Relaxed structures from a DFT study of Ru(CH2CHCH2)2(cod) adsorbed on Ru(0001) precovered with 1.9 CH2CHCH2 per nm²

They can include metastable forms and reference structures, such as a clean host or a free molecule. Learned potentials proposed many of the starting structures, and made any amorphous part.

A slab (C23H37Ru101), relaxed in rev-vdW-DF2 with the first 50 atoms held:
161
Lattice="13.5531 0 0 -6.7765 11.7373 0 0 0 30" pbc="T T F"
Ru 0 1.565 6
Ru 2.711 1.565 6
Ru 5.421 1.565 6
Ru 8.132 1.565 6
Ru 10.842 1.565 6
Ru -1.355 3.912 6
Ru 1.355 3.912 6
Ru 4.066 3.912 6
Ru 6.777 3.912 6
Ru 9.487 3.912 6
Ru -2.711 6.26 6
Ru 0 6.26 6
Ru 2.711 6.26 6
Ru 5.421 6.26 6
Ru 8.132 6.26 6
Ru -4.066 8.607 6
Ru -1.355 8.607 6
Ru 1.355 8.607 6
Ru 4.066 8.607 6
Ru 6.776 8.607 6
Ru -5.421 10.955 6
Ru -2.711 10.955 6
Ru 0 10.955 6
Ru 2.711 10.955 6
Ru 5.421 10.955 6
Ru 1.355 0.782 8.138
Ru 4.066 0.782 8.138
Ru 6.777 0.782 8.138
Ru 9.487 0.782 8.138
Ru 12.198 0.782 8.138
Ru 0 3.13 8.138
Ru 2.711 3.13 8.138
Ru 5.421 3.13 8.138
Ru 8.132 3.13 8.138
Ru 10.843 3.13 8.138
Ru -1.355 5.477 8.138
Ru 1.355 5.477 8.138
Ru 4.066 5.477 8.138
Ru 6.777 5.477 8.138
Ru 9.487 5.477 8.138
Ru -2.711 7.825 8.138
Ru 0 7.825 8.138
Ru 2.711 7.825 8.138
Ru 5.421 7.825 8.138
Ru 8.132 7.825 8.138
Ru -4.066 10.172 8.138
Ru -1.355 10.172 8.138
Ru 1.355 10.172 8.138
Ru 4.066 10.172 8.138
Ru 6.777 10.172 8.138
Ru -2.711 10.959 10.239
Ru 0.005 1.569 10.289
Ru 2.711 1.558 10.285
Ru 5.417 1.57 10.277
Ru 8.132 1.559 10.293
Ru 10.844 1.563 10.268
Ru -1.363 3.914 10.265
Ru 1.352 3.915 10.277
Ru 4.06 3.918 10.251
Ru 6.776 3.911 10.27
Ru 9.479 3.907 10.256
Ru -2.719 6.262 10.275
Ru 0.004 6.261 10.27
Ru 2.706 6.262 10.276
Ru 5.424 6.254 10.288
Ru 8.131 6.257 10.267
Ru -4.067 8.615 10.285
Ru -1.358 8.607 10.287
Ru 1.357 8.608 10.257
Ru 4.067 8.613 10.297
Ru 6.766 8.605 10.259
Ru -5.423 10.948 10.279
Ru -0.001 10.954 10.267
Ru 2.71 10.955 10.273
Ru 5.418 10.957 10.267
Ru 1.318 0.803 12.333
Ru 6.782 0.798 12.327
Ru -0.014 3.123 12.334
Ru 2.714 3.117 12.328
Ru 5.385 3.119 12.325
Ru 8.107 3.112 12.34
Ru 10.879 3.141 12.313
Ru -1.368 5.452 12.316
Ru 4.08 5.461 12.322
Ru -2.725 7.8 12.318
Ru 2.731 7.818 12.341
Ru 5.421 7.821 12.333
Ru 8.118 7.854 12.317
Ru 6.789 10.146 12.323
Ru 1.322 10.184 12.315
Ru 4.072 0.797 12.353
Ru 9.472 0.79 12.392
Ru 12.231 0.806 12.35
Ru 1.362 5.448 12.396
Ru 6.766 5.492 12.395
Ru 9.507 5.482 12.397
Ru -0.017 7.826 12.387
Ru -4.085 10.179 12.407
Ru -1.347 10.171 12.36
Ru 4.067 10.157 12.393
C -2.739 10.941 14.063
H 4.142 0.321 14.283
H -1.747 10.408 14.296
H 11.821 0.536 14.429
C 8.136 4.763 14.397
C 1.368 6.956 14.378
H 2.328 7.535 14.429
C 4.066 11.723 14.371
C 9.661 0.79 14.549
H 8.089 3.646 14.46
C 0.156 7.72 14.543
C 9.434 5.362 14.561
C 1.49 5.537 14.562
C 6.884 5.454 14.56
C 4.136 10.297 14.554
C -3.913 10.325 14.706
H 9.831 1.813 14.903
H 10.238 4.704 14.908
H 6.043 4.864 14.937
H 2.469 5.164 14.883
H 0.279 8.741 14.924
H -3.843 9.254 14.911
H 5.094 9.895 14.901
H 1.571 0.331 14.987
H 8.805 0.297 15.025
H 6.317 1.003 14.995
H 4.969 2.86 14.961
H 0.643 5.022 15.03
H 9.451 6.355 15.026
H 6.943 6.462 14.989
H -0.684 7.182 15.001
H 3.265 9.831 15.031
H 2.946 1.801 15.149
C -4.901 11.103 15.42
H -5.757 10.538 15.81
C 4.922 2.356 15.949
C 6.078 1.343 16.027
C 3.551 1.708 16.063
H 7.005 1.832 16.39
H -2.27 8.552 16.441
H 5.035 3.153 16.702
H -0.405 10.986 16.664
Ru -3.163 11.303 16.668
C 5.757 0.134 16.873
H -4.659 8.96 16.977
H 1.745 1.51 17.195
C -2.517 9.255 17.244
C 2.838 1.545 17.268
C -3.88 9.464 17.557
H -1.743 9.351 18.008
C 5.148 0.216 18.144
C -4.233 10.536 18.424
H 5.516 2.311 18.514
H -5.292 10.791 18.514
C 3.362 1.962 18.621
H 3.26 3.058 18.741
C 4.822 1.525 18.847
H -1.453 11.115 18.825
H -3.639 10.743 19.316
H 2.72 1.513 19.395
H 5.001 1.406 19.927

A slab (C23H37Ru101), relaxed in rev-vdW-DF2 with the first 50 atoms held:
161
Lattice="13.5531 0 0 -6.7765 11.7373 0 0 0 30" pbc="T T F"
Ru 0 1.565 6
Ru 2.711 1.565 6
Ru 5.421 1.565 6
Ru 8.132 1.565 6
Ru 10.842 1.565 6
Ru -1.355 3.912 6
Ru 1.355 3.912 6
Ru 4.066 3.912 6
Ru 6.777 3.912 6
Ru 9.487 3.912 6
Ru -2.711 6.26 6
Ru 0 6.26 6
Ru 2.711 6.26 6
Ru 5.421 6.26 6
Ru 8.132 6.26 6
Ru -4.066 8.607 6
Ru -1.355 8.607 6
Ru 1.355 8.607 6
Ru 4.066 8.607 6
Ru 6.776 8.607 6
Ru -5.421 10.955 6
Ru -2.711 10.955 6
Ru 0 10.955 6
Ru 2.711 10.955 6
Ru 5.421 10.955 6
Ru 1.355 0.782 8.138
Ru 4.066 0.782 8.138
Ru 6.777 0.782 8.138
Ru 9.487 0.782 8.138
Ru 12.198 0.782 8.138
Ru 0 3.13 8.138
Ru 2.711 3.13 8.138
Ru 5.421 3.13 8.138
Ru 8.132 3.13 8.138
Ru 10.843 3.13 8.138
Ru -1.355 5.477 8.138
Ru 1.355 5.477 8.138
Ru 4.066 5.477 8.138
Ru 6.777 5.477 8.138
Ru 9.487 5.477 8.138
Ru -2.711 7.825 8.138
Ru 0 7.825 8.138
Ru 2.711 7.825 8.138
Ru 5.421 7.825 8.138
Ru 8.132 7.825 8.138
Ru -4.066 10.172 8.138
Ru -1.355 10.172 8.138
Ru 1.355 10.172 8.138
Ru 4.066 10.172 8.138
Ru 6.777 10.172 8.138
Ru -2.71 10.958 10.241
Ru 0.005 1.568 10.283
Ru 2.714 1.559 10.283
Ru 5.418 1.571 10.278
Ru 8.137 1.56 10.29
Ru 10.838 1.563 10.269
Ru -1.361 3.914 10.267
Ru 1.356 3.916 10.274
Ru 4.061 3.918 10.25
Ru 6.776 3.911 10.269
Ru 9.481 3.912 10.256
Ru -2.719 6.261 10.275
Ru 0.004 6.261 10.271
Ru 2.707 6.263 10.275
Ru 5.425 6.254 10.287
Ru 8.131 6.258 10.269
Ru -4.069 8.615 10.285
Ru -1.356 8.607 10.287
Ru 1.356 8.609 10.262
Ru 4.071 8.614 10.297
Ru 6.771 8.604 10.26
Ru -5.421 10.949 10.281
Ru -0.001 10.952 10.275
Ru 2.701 10.951 10.262
Ru 5.416 10.951 10.27
Ru 1.314 0.804 12.332
Ru 6.772 0.813 12.322
Ru 12.232 0.811 12.319
Ru -0.01 3.116 12.332
Ru 2.717 3.118 12.326
Ru 5.387 3.116 12.323
Ru 8.112 3.112 12.339
Ru 10.882 3.121 12.316
Ru -1.369 5.45 12.317
Ru 4.08 5.462 12.322
Ru -2.724 7.8 12.316
Ru 2.735 7.803 12.336
Ru 5.422 7.819 12.333
Ru 8.118 7.853 12.322
Ru 1.328 10.185 12.335
Ru 6.777 10.16 12.327
Ru 4.07 0.797 12.357
Ru 9.485 0.785 12.393
Ru 1.361 5.445 12.397
Ru 6.764 5.486 12.394
Ru 9.507 5.482 12.399
Ru -0.02 7.822 12.387
Ru -4.084 10.177 12.407
Ru -1.349 10.173 12.359
Ru 4.08 10.167 12.396
C -2.751 10.93 14.073
H 4.096 0.308 14.303
H -1.746 10.421 14.298
H 8.124 3.618 14.444
C 8.148 4.738 14.387
C 1.341 6.924 14.391
C 2.9 11 14.436
H 2.293 7.51 14.45
C 0.118 7.675 14.542
H 1.942 10.439 14.526
C 9.582 0.695 14.56
C 6.881 5.402 14.558
C 9.436 5.354 14.563
C 1.472 5.505 14.565
C 4.109 10.236 14.568
C -3.906 10.258 14.697
H 10.247 4.704 14.908
H 6.054 4.787 14.925
H 2.451 5.136 14.889
H 0.219 8.689 14.947
H -3.785 9.189 14.886
H 1.485 0.187 15.01
H 8.637 1.081 14.954
H 10.468 1.2 14.964
H 4.734 2.905 15.044
H 0.625 4.981 15.023
H 9.436 6.346 15.033
H 6.918 6.404 15.003
H -0.722 7.119 14.978
H 4.014 9.215 14.951
H 4.981 10.772 14.961
H 6.188 1.129 15.055
H 2.777 1.716 15.197
C -4.933 10.971 15.426
H -5.756 10.351 15.803
C 4.711 2.38 16.021
C 5.923 1.434 16.09
C 3.38 1.648 16.114
H -2.158 8.551 16.41
H 6.815 1.97 16.476
H -0.439 11.085 16.684
Ru -3.211 11.239 16.683
H 4.772 3.164 16.793
C 5.669 0.189 16.908
H -4.57 8.807 16.934
H 1.586 1.324 17.235
C -2.451 9.222 17.224
C 2.674 1.421 17.313
C -3.826 9.345 17.53
H -1.689 9.348 17.996
C 5.052 0.209 18.177
C -4.247 10.376 18.414
H -5.32 10.567 18.501
H 5.302 2.312 18.591
C 3.169 1.845 18.675
H 3.01 2.932 18.812
H -1.502 11.108 18.843
C 4.65 1.483 18.903
H -3.672 10.6 19.315
H 2.549 1.349 19.438
H 4.832 1.351 19.981

A slab (C23H37Ru101), relaxed in rev-vdW-DF2 with the first 50 atoms held:
161
Lattice="13.5531 0 0 -6.7765 11.7373 0 0 0 30" pbc="T T F"
Ru 0 1.565 6
Ru 2.711 1.565 6
Ru 5.421 1.565 6
Ru 8.132 1.565 6
Ru 10.842 1.565 6
Ru -1.355 3.912 6
Ru 1.355 3.912 6
Ru 4.066 3.912 6
Ru 6.777 3.912 6
Ru 9.487 3.912 6
Ru -2.711 6.26 6
Ru 0 6.26 6
Ru 2.711 6.26 6
Ru 5.421 6.26 6
Ru 8.132 6.26 6
Ru -4.066 8.607 6
Ru -1.355 8.607 6
Ru 1.355 8.607 6
Ru 4.066 8.607 6
Ru 6.776 8.607 6
Ru -5.421 10.955 6
Ru -2.711 10.955 6
Ru 0 10.955 6
Ru 2.711 10.955 6
Ru 5.421 10.955 6
Ru 1.355 0.782 8.138
Ru 4.066 0.782 8.138
Ru 6.777 0.782 8.138
Ru 9.487 0.782 8.138
Ru 12.198 0.782 8.138
Ru 0 3.13 8.138
Ru 2.711 3.13 8.138
Ru 5.421 3.13 8.138
Ru 8.132 3.13 8.138
Ru 10.843 3.13 8.138
Ru -1.355 5.477 8.138
Ru 1.355 5.477 8.138
Ru 4.066 5.477 8.138
Ru 6.777 5.477 8.138
Ru 9.487 5.477 8.138
Ru -2.711 7.825 8.138
Ru 0 7.825 8.138
Ru 2.711 7.825 8.138
Ru 5.421 7.825 8.138
Ru 8.132 7.825 8.138
Ru -4.066 10.172 8.138
Ru -1.355 10.172 8.138
Ru 1.355 10.172 8.138
Ru 4.066 10.172 8.138
Ru 6.777 10.172 8.138
Ru -0.004 1.567 10.283
Ru 2.709 1.564 10.261
Ru 5.42 1.561 10.268
Ru 8.135 1.565 10.285
Ru 10.841 1.562 10.262
Ru -1.354 3.915 10.261
Ru 1.355 3.911 10.282
Ru 4.067 3.909 10.275
Ru 6.778 3.917 10.271
Ru 9.48 3.916 10.28
Ru -2.71 6.257 10.286
Ru 0.003 6.257 10.268
Ru 2.71 6.266 10.284
Ru 5.415 6.263 10.277
Ru 8.129 6.255 10.272
Ru -4.063 8.61 10.267
Ru -1.352 8.611 10.275
Ru 1.36 8.604 10.276
Ru 4.061 8.602 10.281
Ru 6.78 8.608 10.273
Ru -5.423 10.956 10.261
Ru -2.711 10.955 10.264
Ru -0.002 10.951 10.277
Ru 2.716 10.954 10.271
Ru 5.421 10.956 10.285
Ru 1.363 0.776 12.328
Ru 6.792 0.764 12.321
Ru 9.463 0.752 12.324
Ru 5.393 3.139 12.321
Ru 10.848 3.129 12.324
Ru 2.728 3.165 12.322
Ru -1.334 5.517 12.326
Ru 1.363 5.483 12.335
Ru 4.07 5.461 12.332
Ru -2.682 7.821 12.322
Ru -0.009 7.821 12.34
Ru 5.444 7.821 12.327
Ru 8.108 7.845 12.321
Ru 6.76 10.139 12.321
Ru -1.325 10.152 12.323
Ru 1.347 10.18 12.342
Ru 4.071 10.159 12.341
Ru 4.088 0.791 12.393
Ru 12.19 0.761 12.393
Ru 0.017 3.146 12.392
Ru 8.127 3.109 12.387
Ru 6.733 5.501 12.354
Ru 9.501 5.491 12.387
Ru 2.704 7.818 12.359
Ru -4.061 10.147 12.392
H 1.778 0.529 14.417
C -1.349 2.36 14.359
H 11.237 2.934 14.39
C 8.13 4.691 14.372
H 7.156 5.248 14.423
C -4.023 11.713 14.37
C 8.04 3.265 14.548
C 9.314 5.492 14.546
H 2.455 8.135 14.496
C 3.937 0.776 14.555
C 12.084 0.938 14.553
C -0.159 3.145 14.555
C -4.104 10.287 14.555
H 3.943 9.927 14.713
H 1.459 9.955 14.681
H 11.105 0.579 14.889
H 3.783 1.802 14.904
H 7.07 2.882 14.885
H -0.302 4.179 14.888
H 9.153 6.522 14.882
H -5.064 9.895 14.909
H 4.79 0.273 15.025
H 0.683 2.644 15.046
H 8.892 2.772 15.032
H 10.17 5.008 15.032
H -0.094 8.199 14.968
H -3.233 9.809 15.018
H 12.923 0.438 15.052
H 3.881 7.238 15.054
C 3.154 8 15.373
H 0.162 10.827 15.473
C 0.897 10.025 15.646
C 3.883 9.32 15.66
C 0.175 8.703 15.929
H 4.931 9.115 15.93
H -0.786 8.904 16.432
C 2.348 7.462 16.539
C 3.232 10.136 16.748
C 0.99 7.768 16.787
C 1.851 10.441 16.753
H 2.692 6.482 16.883
H 0.401 7.006 17.31
H 3.905 10.834 17.258
H 1.557 11.36 17.269
H 4.539 7.332 17.855
Ru 2.239 8.856 18.245
H -0.082 10.382 18.436
C 4.328 8.048 18.65
H 2.254 6.145 18.758
H 5.128 8.764 18.854
C 0.258 9.578 19.089
H 2.328 11.485 19.074
H -0.5 8.831 19.337
C 2.248 6.991 19.447
C 2.447 10.564 19.647
C 3.431 7.734 19.692
C 1.319 9.78 19.997
H 1.525 6.899 20.261
H 3.299 10.57 20.332
H 3.536 8.26 20.646
H 1.374 9.142 20.885
